Calculated properties

gas-phase dissociative electron attachment e⁻ + InCl2(OMe) → InCl(OMe)⁻ + Cl | r²SCAN-D4//ωB97X-D3(BJ) (remark: not checked against measurements) | thermochemical threshold energy at 0 K: 0.77 eV
gas-phase dissociative ionization e⁻ + OtBu → tBu + O⁺ + 2 e⁻, parent molecule: tert-butoxyl radical | B2GP-PLYP-D3(BJ)//ωB97X-D3(BJ) (remark: not checked against measurements) | thermochemical threshold energy at 0 K: 17.44 eV
the gas-phase dissociative electron attachment e⁻ + Ga(C5Me5)Me2 → Ga(C5Me5)Me⁻ (rearranged) + CH3 | r²SCAN-D4//ωB97X-D3(BJ) (remark: not checked against measurements) | thermochemical threshold energy at 0 K: 1.46 eV
electron-impact fragmentation of AsH2(OH) gas into the positive ion AsH2⁺ and the negative ion OH⁻ | B2GP-PLYP-D3(BJ)//ωB97X-D3(BJ) (remark: not checked against measurements) | thermochemical threshold energy at 0 K: 10.84 eV
gas-phase dissociative electron attachment e⁻ + BiMe2 → BiMe + CH3⁻ | CCSD(T)//ωB97X-D3(BJ) (remark: not checked against measurements) | thermochemical threshold energy at 0 K: 1.65 eV
gas-phase ion-pair formation e⁻ + CH2NHMe → CH3NHCH⁺ + H⁻ + e⁻, parent molecule: methylaminomethyl radical | r²SCAN-D4//ωB97X-D3(BJ) (remark: not checked against measurements) | thermochemical threshold energy at 0 K: 10.10 eV
gas-phase dissociative ionization e⁻ + SiH3(nBu) → SiH2(nBu) + H⁺ + 2 e⁻ | PBE0-D3(BJ)//ωB97X-D3(BJ) (remark: not checked against measurements) | thermochemical threshold energy at 0 K: 17.37 eV
electron-impact dissociative attachment of BOBr gas forming BO and Br⁻ | ωB97M-V//ωB97X-D3(BJ) (remark: not checked against measurements) | thermochemical threshold energy at 0 K: 1.19 eV
gas-phase dissociative electron attachment e⁻ + TiF4(NMe3) → TiF3(NMe3) + F⁻ | PBE0-D3(BJ)//ωB97X-D3(BJ) (remark: not checked against measurements) | thermochemical threshold energy at 0 K: 2.05 eV
Br⁻ + MoO2Br⁺ ion-pair channel of gas-phase MoO2Br2 under electron impact | r²SCAN-D4//ωB97X-D3(BJ) (remark: not checked against measurements) | thermochemical threshold energy at 0 K: 9.54 eV
gas-phase dissociative electron attachment e⁻ + Mo(O)MeCl → Mo(O)Me⁻ + Cl | PBE0-D3(BJ)//ωB97X-D3(BJ) (remark: not checked against measurements; a ground state's spin is unsure) | thermochemical threshold energy at 0 K: 3.75 eV
gas-phase dissociative ionization e⁻ + BH2Et → BH2⁺ + C2H5 + 2 e⁻ | CCSD(T)//ωB97X-D3(BJ) (remark: not checked against measurements) | thermochemical threshold energy at 0 K: 12.54 eV
electron-impact dissociative attachment of CH2BrI gas forming CH2I and Br⁻ | ωB97M-V//ωB97X-D3(BJ) (remark: not checked against measurements) | thermochemical threshold energy at 0 K: -0.54 eV
dissociative ionization of gaseous Si(SiCl3)Cl by electron impact to give rearranged Si(SiCl3)⁺, neutral Cl and 2 outgoing electrons | r²SCAN-D4//ωB97X-D3(BJ) (remark: not checked against measurements) | thermochemical threshold energy at 0 K: 11.60 eV
formation of the loosely bound complex CF2ICF2⁻ and a free F atom by DEA to C2F5I in the gas phase, parent molecule: pentafluoroiodoethane | r²SCAN-D4//ωB97X-D3(BJ) (remark: not checked against measurements) | thermochemical threshold energy at 0 K: 2.20 eV
the gas-phase dissociative ionization e⁻ + ZnCl2(C2H4) → ZnCl(C2H4) + Cl⁺ + 2 e⁻ | PBE0-D3(BJ)//ωB97X-D3(BJ) (remark: not checked against measurements) | thermochemical threshold energy at 0 K: 17.04 eV
gas-phase ion-pair formation e⁻ + AlCl2(Me-amd) → AlCl(Me-amd)⁺ + Cl⁻ + e⁻, Me-amd: N,N'-dimethylacetamidinato | ωB97M-V//ωB97X-D3(BJ) (remark: not checked against measurements) | thermochemical threshold energy at 0 K: 7.27 eV
gas-phase DEA channel GaCl(NH2)2 + e⁻ → GaCl(NH2) + NH2⁻ | CCSD(T)//ωB97X-D3(BJ) (remark: not checked against measurements) | thermochemical threshold energy at 0 K: 3.12 eV
gas-phase electron-impact dissociative ionization Rh(N2) + e⁻ → N2⁺ + Rh + 2e⁻ | r²SCAN-D4//ωB97X-D3(BJ) (remark: not checked against measurements; a ground state's spin is unsure; an atom's spin-orbit lowering may be too small) | thermochemical threshold energy at 0 K: 16.59 eV
the gas-phase dissociative ionization e⁻ + GeMe3(SiCl3) → GeMe3⁺ + SiCl3 + 2 e⁻ | PBE0-D3(BJ)//ωB97X-D3(BJ) (remark: not checked against measurements) | thermochemical threshold energy at 0 K: 9.54 eV
the gas-phase dissociative electron attachment e⁻ + nBuSH → CH2CH2SH + C2H5⁻, parent molecule: 1-butanethiol | PBE0-D3(BJ)//ωB97X-D3(BJ) (remark: not checked against measurements) | thermochemical threshold energy at 0 K: 3.94 eV
gas-phase dissociative ionization e⁻ + Sn(iPr) → Sn⁺ + iPr + 2 e⁻ | ωB97M-V//ωB97X-D3(BJ) (remark: not checked against measurements) | thermochemical threshold energy at 0 K: 8.88 eV
F⁻ + ReF3⁺ ion-pair channel of gas-phase ReF4 under electron impact | PBE0-D3(BJ)//ωB97X-D3(BJ) (remark: not checked against measurements) | thermochemical threshold energy at 0 K: 10.26 eV
gas-phase EI fragmentation pathway CFI2 + e⁻ → CFI + I⁺ + 2e⁻ | PBE0-D3(BJ)//ωB97X-D3(BJ) (remark: not checked against measurements) | thermochemical threshold energy at 0 K: 12.04 eV